{"formula": "pristine Si(100) in the p(2×2) buckled-dimer reconstruction after an uptake of 3.4 H atoms nm⁻²", "case": "recoil ejection of H from the surface, kick along the outward normal to the H atom, which has 1 H-Si bond to the surface and is outermost, 1.18 nm² cell at 0 K", "xc": "r2SCAN meta-GGA", "remark": "Bader's method divides the host's own bonds unreliably", "avg. Bader charge (bonded Si neighbors, pre-kick) [e]": 0.60}